Computed values

r2SCAN predicts that NbAlPbBaO6 (space group F-43m, No. 216) has a volume of 12.4 Å³/atom.